| formula | space group | functional | calculated E_gap [eV] |
|---|---|---|---|
| trigonal Cd2Zn4Se3Te3 | P3m1, no. 156 | M06-SX | 1.03 |